Computed values

When PdAu2Zn [I-4m2, No. 119] is calculated with r²SCAN, the bulk resistivity at room temperature is 5.1 uOhm cm.
When SrNiGa3 [I4mm, No. 107] is calculated with PBEsol, the bulk resistivity at room temperature is 18.5 uOhm cm.
When TiVGe [Pmmn, No. 59] is calculated with PBEsol, the bulk resistivity at room temperature is 18.5 uOhm cm.
We ran PBEsol on LuHfZr2 [Cmmm, No. 65] (cell parameters taken from ScHfZr2) and found that its bulk resistivity at room temperature is 39.3 uOhm cm.
When CoNiSn2 [P-3m1, No. 164] is calculated with PBEsol, the bulk resistivity at room temperature is 8.9 uOhm cm.
When Pd [Fm-3m] (+3.6% uniaxial strain along [110]) is calculated with r²SCAN, the bulk resistivity at room temperature is 9.5 uOhm cm. In the lab, unstrained Pd (Fm-3m) shows a resistivity of 10.8 μΩ cm (293 K).
We ran PBEsol on Ti4ZnC2S [P-6m2, No. 187] (cell parameters taken from V4ZnC2S) and found that its bulk resistivity at room temperature is 36.7 uOhm cm.
When ordered Zr2Ge0.5Si0.5 [I422, No. 97] is calculated with PBEsol, the bulk resistivity at room temperature is 20.0 uOhm cm.